Simulation summary

1. amorphous Ga-Zn oxide (Ga:Zn = 1:1), Ga atom (bonded to 4 O; 3.04 Å from the defect) at an O vacancy with one H 2.8 Å away (charge -1; as H on metal; the missing O was bonded to 2 Ga and 1 Zn; the metals nearest to the vacant site are Ga at 1.5 Å, Zn at 1.9 Å, Ga at 2.1 Å, Zn at 3.3 Å and Ga at 3.4 Å): r²SCAN (remark: such values missed their lab check; a learned potential made the glass; metals trap two of the electrons) ⁷¹Ga NMR quadrupolar coupling parameter C_Q 22.7 MHz, ηQ 0.86
2. baddeleyite-type HfO2, copper-on-hafnium substitution, q = -2, S = 1/2, Cu displaced from the lattice site: r²SCAN + T-matrix (remark: not checked against measurements; the defect's scattering is probably a little low; a charged defect's resonance can depend on the cell's size; leaves out scattering by the defect's spin or reorientation; the host's anharmonic force constants fit less well than usual) first (lowest) phonon-scattering resonance frequency, from phase shifts, whether sharp or broad 3.0 THz
3. monoclinic Ga2O3, defect pair of a fluorine-on-oxygen substitution and a gallium-site vacancy, charge -1, spin 1/2, on the Ga site with 4 O at a mean 1.84 Å and the O site with 3 Ga at a mean 1.91 Å, about Cs symmetry, nucleus: F with 2 Ga at 1.95 to 1.96 Å, part of the defect, 7.44 Å from the atom with the most spin: HSE Voronoi spin population of the atom 0.000 electrons
4. dissociation step *SiH(CH3)3 → *SiH(CH3)2 + *CH3 on F/Mo(110) with 10.7 F atoms per nm² already on the surface, periodic surface cell of 1.12 square nanometres: harmonic transition-state theory on RPBE//rev-vdW-DF2 (remark: the layer rearranges into a higher form than its reference, and a lower one may exist; the layer has a lower arrangement that the search missed; only an estimate, as no saddle converged; may be too fast, as any rise to the separated fragments isn't counted) log10 of the forward rate constant in s⁻¹ at 200 °C -9.5, log10 of the forward rate constant in s⁻¹ at 300 °C -5.8, log10 of the forward rate constant in s⁻¹ at 400 °C -3.1
5. ZrSiO4 (space group I4_1/amd), defect pair of a fluorine-on-oxygen substitution and a hydrogen interstitial, charge -1, spin 1/2, about C1 symmetry, nucleus: Zr with 7 O at 2.19 to 2.35 Å and 1 F at 2.30 Å, with the most spin: DD-PBE0 on HSE06 geometries Voronoi spin population of the atom 0.705 electrons
6. amorphous InGaZnO_x (In/Ga/Zn molar ratio 2/3/1), O atom (bonded to 1 In, 2 Ga and 1 Zn at 1.86 to 2.33 Å), pristine, quenched model 7: r²SCAN with semicore states (remark: such values missed their lab check; a learned potential made the glass) oxygen-17 quadrupolar coupling C_Q -3.03 MHz
7. the sublimation 2 BiBr3(s) → Bi2Br6(g), layered structure, space group C2/m, 2 formula units per primitive cell: rev-vdW-DF2 (remark: this method missed its lab check on differences between like compounds; this functional's sublimation energies depend on the pseudopotentials) electronic energy change on sublimation (no vibrational terms) 220.1 kJ mol⁻¹, molar enthalpy of sublimation at T = 298 K 215.4 kJ mol⁻¹
8. GaP, defect pair of a nitrogen-on-phosphorus substitution and an oxygen-on-phosphorus substitution, charge -1, atom: O with 3 Ga at 1.93 to 2.02 Å, part of the defect: PBEsol ΔSCF on r²SCAN geometries (remark: such values missed their lab check; one k-point can split like atoms by about 0.3 eV) O 1s core-level shift with respect to O_P in the +1 charge state -0.99 eV
9. the aqueous cleavage of the Ge-O bond of Ge(OH)F2-OSiH3 (a cluster model of SiGe's oxide) by HCl, 3 further explicit waters, etchant at 1 mol/L, its parts already together, associative path: ωB97M-V/SMD//B3LYP-D4 (remark: this method missed its lab check; another path, with a much lower barrier, may be taken instead) ΔG‡ component at 25 °C from the electronic energy in vacuum -26.3 kJ mol⁻¹, continuum solvation component of the Gibbs free energy barrier at 25 °C 67.3 kJ mol⁻¹, ΔZPVE term in ΔG‡ (25 °C) -4.6 kJ mol⁻¹, thermal correction to ΔH‡ at 25 °C (ZPE not included) 0.7 kJ mol⁻¹, −TΔS contribution to ΔG‡ at 25 °C -3.9 kJ mol⁻¹
10. amorphous InGaZnO_x (In/Ga/Zn molar ratio 2/1/1), O atom (bonded to 2 In and 2 Zn at 1.94 to 2.23 Å), pristine, quenched model 8: r²SCAN with semicore states (remark: such values missed their lab check; a learned potential made the glass) oxygen-17 quadrupolar coupling C_Q 2.34 MHz
11. gallium zinc oxide (amorphous, 5 Ga per 1 Zn), Ga atom (bonded to 4 O; 3.08 Å from the defect) at an O vacancy holding two H (charge +2; as one H on metal and a hydroxyl; the missing O was bonded to 3 Ga; nearest metals Ga at 1.9 Å, Ga at 2.0 Å, Ga at 2.1 Å, Zn at 3.0 Å and Ga at 3.1 Å): r²SCAN (remark: such values missed their lab check; a learned potential made the glass) ⁷¹Ga NMR quadrupolar coupling parameter C_Q 17.1 MHz, ηQ 0.37
12. tetragonal (P42/nmc) HfO2 with La on 6.25% of the cation sites and V on 6.25% of the cation sites, stress-free, one quasi-random Hf28La2V2O64 cell: r²SCAN+rVV10 (remark: the tetragonal cell is distorted, and is tetragonal only on average) crystal volume per cation-sublattice site 33.75 Å3